DFT results

We ran r2SCAN+rVV10 on SnVS2 (P-6m2) and found that its average volume per atom is 19.2 Å³ per atom.
When orthorhombic BaBiCuS3 (Cmcm, #63) is calculated with DFT-r2SCAN, the average volume per atom is 24.1 Å³ per atom.
We ran DFT-PBE on orthorhombic PaRuGa2 (Cmcm, #63) and found that its average volume per atom is 18.5 Å³ per atom.
We ran DFT-r2SCAN on orthorhombic Li3GaAl2O6 (Pna21, #33) and found that its average volume per atom is 10.3 Å³ per atom.